We ran r2SCAN on trigonal Al2Ti6O(0001) surface (space group P-3m1, trigonal) (9.3 Å thin film) and found that its mean distance to the nearest neighbour is 2.250 Å, its distance between the film's outermost nuclei is 7.201 Å and its shortest distance between two atoms is 2.072 Å.

When orthorhombic Cr2V(010) surface (space group Cmcm, orthorhombic) (6.1 Å thin film) is calculated with r2SCAN, the mean distance to the nearest neighbour is 2.382 Å, the distance between the film's outermost nuclei is 4.083 Å and the shortest distance between two atoms is 2.332 Å.